First-principles data

Within LDA (VWN), Pb3SnTeS3 (space group P4/mmm) (remark: doubtful: it includes the strain energy of another functional's geometry) is found to have a mixing energy relative to Pb3SnS4 and Pb3SnTe4 in the P4/mmm structure of 38.12 meV atom⁻¹.